{"compound": "Al2GaAs3", "space_group": "Cc, #9", "method": "r²SCANh", "computed band gap [eV]": 2.23}
{"compound": "Mg8Ca", "space_group": "I4/mmm, #139", "method": "isotropic Eliashberg theory in r²SCAN", "superconducting temperature by isotropic Eliashberg theory [K]": 0.0}
{"compound": "Si2Se", "space_group": "Cmcm, #63", "method": "DD-r²SCANH with spin-orbit coupling", "excess of the least direct gap over the band gap by DD-r2SCANH [eV]": 0.00}
{"compound": "Ba2NdAlO5", "space_group": "P21", "system": "(10-1) surface", "method": "r²SCAN+rVV10", "remark": "4f levels left out", "ionization potential [eV]": 5.34}